Simulation summary

PbSe, two-dimensional crystal, two monolayers stacked with a 180° twist, lead above lead by DFT-LDA (remark: doubtful) → ionization energy 6.06 eV
TmFe2Ge2 (I4/mmm) by DFT (PBE) → volume 16.2 Å³/atom
WMoSe2S2 (P-6m2), 4 + 4 superlattice by GFN1-xTB (tight binding) → volume 18.3 Å³/atom
WSe2, two-dimensional crystal by rev-vdW-DF2 → lattice constant a 3.300 Å, mean distance to the nearest neighbour 2.544 Å, height between the outermost atoms 3.372 Å